1. tetragonal bismuth oxybromide (P4/nmm): r²SCAN r2SCAN electronic dielectric constant 6.04
2. hexagonal NiSbSr (P-6m2): r²SCAN volumetric mass density 5.86 g/cc, decomposition energy ΔEd (compound minus competing phases) 63 meV atom⁻¹, atomization energy per atom 3.72 eV per atom, N(EF) 0.67 per eV per atom
3. monoclinic Ac2MgO6Zr (P21/m): r²SCAN net spin moment 0.00 μB per atom
4. trigonal Ca2N2Sr (P-3m1): r²SCAN (remark: without LO-TO splitting) highest optical phonon frequency at Γ 405 cm^-1
5. cubic GeLiPt2 (Fm-3m): r²SCAN heat of formation -0.54 eV per atom
6. InSnF5 (P4): r²SCAN+rVV10 volumetric mass density 4.48 g/cc, decomposition energy ΔEd (compound minus competing phases) 44 meV atom⁻¹, atomization energy per atom 4.13 eV per atom
7. cubic NiPSc (F-43m): HSE06 calculated Eg 0.89 eV
8. trigonal BiO6ScW (P3): the Bethe-Salpeter equation (on r²SCAN's bands) BSE-calculated electron–hole binding energy of the lowest-lying spin-singlet exciton 0.320 eV, first bright exciton energy above S1 0.000 meV, total oscillator strength per unit volume of the lowest-energy bright exciton 0.65 per nm³, first bright exciton's oscillator strength in its most strongly absorbed polarisation 1.0 per nm³, exciton singlet–triplet splitting 78.7 meV
9. tetragonal BaBiPdSn2 (I4mm): r²SCAN volumetric mass density 7.99 g/cc, atomization energy per atom 3.62 eV per atom, N(EF) 0.217 per eV per atom
10. hexagonal HfRaS3 (P63/mmc): r²SCAN volumetric mass density 6.30 g/cc, decomposition energy ΔEd (compound minus competing phases) 31 meV atom⁻¹, atomization energy per atom 5.41 eV per atom
11. tetragonal lithium lutetium fluoride (I4/mcm): HSE06 calculated Eg 9.52 eV [experiment: LiLuF4 (scheelite, I41/a): band gap 11.0 eV]
12. cubic AcP12Ru4 (Im-3): r²SCAN volumetric mass density 6.23 g/cc, decomposition energy ΔEd (compound minus competing phases) -8 meV atom⁻¹, atomization energy per atom 4.84 eV per atom, N(EF) 0.26 per eV per atom